First-principles data

Crystal & Space group & System & Functional & Remark & Surface energy [J m⁻²] \\
\hline
Ta5Ru & C2/m & (101) surface & r²SCAN & - & 2.72 \\
hexagonal K3Bi & P63/mmc & (10-10) surface & r2SCAN+rVV10 & may be polar & 0.42 \\
AgCd15Be8O24 & P1 & (-131) surface & r²SCAN & may be polar & 0.95 \\
ruthenium tetracarbonyl(100) surface & Ibam & - & r2SCAN+rVV10 & - & 0.10 \\
CuIn3Sb2Te2(010) surface & Cm & - & r2SCAN+rVV10 & - & 0.50 \\
Y2Ge(100) surface & Pnma & - & r²SCAN & - & 1.00 \\
Na4Ni5O10(2-21) surface & P-1 & - & r2SCAN+U+rVV10 & - & 0.78 \\
rock-salt lead telluride(100) surface & - & - & r²SCAN & - & 0.23 \\
SrAg2SiS4 & I222 & (100) surface & r²SCAN & - & 0.36 \\
Sc5Pb3(11-22) surface & P63/mcm & - & r²SCAN & - & 1.13 \\
Gd3Ni2Ga9 & Immm & (031) surface & r²SCAN & - & 1.22 \\
Sb4Se3S3 & P21/m & (103) surface & r2SCAN+rVV10 & - & 0.26 \\
ZnIn16Ge7Te32 & I-4 & (100) surface & r²SCAN & perhaps lowered by a distortion & 0.25 \\
ErNiIr(101) surface & Imma & non-spin-polarized & r²SCAN & - & 2.03 \\
NaSrFeF6(120) surface & P212121 & - & r2SCAN+U & - & 0.49 \\
V3AsN(130) surface & Cmcm & - & r²SCAN & - & 1.08 \\